Computed values

* missing sulfur atom with 2 added hydrogen atoms near the monolayer-WS2/amorphous-HfO2 interface, 1.5 Å from interface 1, on the WS2 monolayer side: TASK (remark: one site in one model; shallow levels aren't counted; the passivant doesn't stay bonded at the defect; its depth differs with its charge) charge state of lowest formation energy for EF at the WS2 monolayer VBM 2 e, most stable charge state for EF at the CBM of single-layer WS2 0.00 e